{"formula": "free-standing (101) slab of tetragonal (P42/nmc) HfO₂ with 5 cation layers", "case": "orientation given for a 3.6 × 3.6 × 5.2 Å bulk cell, each surface carrying 3 adsorbed HCl per 45 Å²", "xc": "PBEsol on r²SCAN+rVV10 geometries", "remark": "not checked against measurements; the bare film is only metastable; it may have no barrier to the lower form; only metastable", "energy change from the bare film (per HCl taken up, negative if favorable) [eV]": -1.193}